We ran HISS on a bismuth dopant on a tin site (Bi_Sn) in LaRhSn in P31m, no. 157 (substitution level 1/9) and found that its density of states N(E) averaged over approximately EF ± 0.4 eV is 0.477 states/eV per atom.
When Be2Y2SiO7 in P-42_1m, no. 113 is calculated with HISS, the computed largest Eg near the Fermi energy is 7.918 eV and the computed HOMO-LUMO energy gap ΔEHL is 7.918 eV.
When a sodium dopant on a lithium site (Na_Li) (6-fold site) in Li2MgCoF6 in R3, no. 146 (substitution level 1/8) is calculated with r²SCAN+rVV10, the computed largest Eg near the Fermi energy is 1.931 eV and the computed HOMO-LUMO energy gap ΔEHL is 1.931 eV.
When a neutral Rh vacancy (12-fold site) in ZrRh5P in P4/mmm (28-atom cell) is calculated with SG4, the density of states N(E) averaged over approximately EF ± 0.4 eV is 0.810 states/eV per atom.
When the (010) surface of TlNi3O6 in C2/m (12.7 Å film) is calculated with PBEsol, the surface energy per unit area is 1.08 J m⁻².
We ran PET-OMat-S (machine-learned potential) on a substitutional niobium dopant (Nb_Ge) (site 2 of 2) in Ge-III (substitution level 1/24) and found that its substitutional energy is 1.62 eV.
When Ca substituting for Ag in AgCu2PS4 in Pmn21 (1 in 4) is calculated with HSE06 (remark: doubtful: it includes the strain energy of another functional's geometry), the substitutional energy is -1.77 eV.
We ran PET-OMAD-S (machine-learned potential) on Ti3Cu4Si4 in Immm, no. 71 and found that its isotropic shear modulus μ (Hill approximation) is 71.75 GPa, its Hill-averaged Young's modulus is 185.0 GPa, its highest Gamma-point phonon wavenumber of the calculated cell is 424.4 1/cm, its Hill-averaged Poisson ratio is 0.289, its vL (polycrystal) is 6.475 km/s and its polycrystalline shear wave velocity is 3.527 km/s.
We ran r²SCAN+rVV10 on a titanium dopant on a vanadium site (Ti_V) in MgVO3 in Cmcm, no. 63 (substitution level 1/6) and found that its substitutional energy is -1.78 eV.
When the (001) facet of BaPt4In6 in I-42m, no. 121 (d_slab = 10.0 Å) is calculated with HSE12, the computed energy gap is 0.00 eV.
When ZrRh2Cu in Fm-3m is calculated with SOGGA, the density of states N(E) averaged over approximately EF ± 0.4 eV is 0.725 states/eV per atom.
We ran BLYP on a tin dopant on a cobalt site (Sn_Co) in delafossite PtCoO2 (substitution level 1/7) and found that its density of states N(E) averaged over approximately EF ± 0.4 eV is 0.371 states/eV per atom.
We ran r²SCAN+SOC on Ba2Pd6SiP in R-3m and found that its density of states N(E) averaged over approximately EF ± 0.4 eV is 0.349 states/eV per atom.
When YScTa2O8 in P2, no. 3 is calculated with SevenNet-0 (machine-learned potential), the cell volume per atom is 12.6 Å³ per atom.
We ran HSE06 on a sulfur dopant on a tellurium site (S_Te) in Sc6CuTe2 in P-62m, no. 189 (substitution level 1/6) and found that its substitutional energy is -0.22 eV.
We ran PBEsol on the (100) facet of Sn2HgBi2 in P4/mbm, no. 127 (d_slab = 12.9 Å) and found that its computed energy gap is 0.00 eV.
When the (100) surface of In3Al2P2As3 in Imm2 (8.2 Å film) is calculated with HSE06, the E_vac − E_VBM is 5.58 eV.
We ran r2SCAN on Nb10CuRh in C2/m, no. 12 and found that its elastic Debye temperature θD is 322.5 K.
We ran HSE06 on the (010) surface of CsCl2 in C2/m (7.1 Å film) and found that its computed minimum direct band gap is 2.243 eV.
When the (100) facet of MgCdZn3Te5 in Imm2, no. 44 (d_slab = 8.8 Å) is calculated with TM, the electron affinity (EA) is 3.42 eV.
When Cd substituting for Al (next to 6 Al and 6 V) in V2Al3 in P4/m (1 in 18) is calculated with r2SCAN, the lattice constant a is 6.043 Å, the lattice constant c is 3.951 Å, the ⟨dNN⟩ (dopant site, 12-fold coordination) is 2.785 Å and the relative change in volume per atom is 1.213 %.
When the (11-20) surface of Ca2Ni3CuSi2 in P3m1 (4.0 Å film) is calculated with HSE12s (remark: doubtful: it includes the strain energy of another functional's geometry), the surface energy per unit area is 1.28 J m⁻².
We ran WC on W substituting for Ti (13-fold site) in Ti6FeIn2 in P-62m (1 in 18) (remark: doubtful: it includes the strain energy of another functional's geometry) and found that its substitutional energy is 1.05 eV.
We ran HSEsol on the (110) facet of MgScNi in P4/mmm, no. 123 (d_slab = 9.0 Å) and found that its density of states N(E) averaged over approximately EF ± 0.2 eV is 0.565 states/eV per atom.
When Ag substituting for Mo in wolframite-type MgMoO4 in P2/c (25% Ag) is calculated with LDA, the net magnetic moment of the simulation cell (spin only) is 0.997 μB and the largest single-site spin moment (m_max) is 0.302 μB.
We ran PBEsol+DMFT on the (110) facet of Fe8Co in I4/mmm, no. 139 (d_slab = 11.9 Å) and found that its long-time d-shell moment in the paramagnet (maximum over sites) is 2.450 μB and its largest unscreened (instantaneous) d-shell local moment is 2.708 μB.
When Fe2PtPd in P2/m, no. 10 is calculated with PBEsol, the lattice constant a is 5.364 Å, the lattice constant b is 2.681 Å and the lattice constant c is 7.872 Å.
When the (100) facet of UCuAs2 in P4/nmm, no. 129 (d_slab = 3.9 Å) is calculated with LDA (remark: doubtful: it includes the strain energy of another functional's geometry), the surface energy per unit area is 1.36 J m⁻².
We ran PBEsol on a beryllium dopant on a cobalt site (Be_Co) in full-Heusler MnCo2Si (substitution level 1/16) and found that its density of states N(E) averaged over approximately EF ± 0.4 eV is 0.376 states/eV per atom, its spin polarization P close to the Fermi level is 57.89 %, its net magnetic moment of the simulation cell (spin only) is 39 μB and its largest single-site spin moment (m_max) is 2.916 μB.
We ran r2SCAN on the (111) surface of Pd2Ni6N in Fm-3m (8.4 Å film) and found that its workfunction is 5.17 eV.
We ran HSE12s on the (010) surface of ZrTaW2C4 in P21/m (7.8 Å film) (remark: doubtful: it includes the strain energy of another functional's geometry) and found that its surface energy per unit area is 3.29 J m⁻².
When the (10-10) surface of UCuGa in P63/mmc (15.8 Å film) is calculated with PBEsol, the workfunction is 4.63 eV.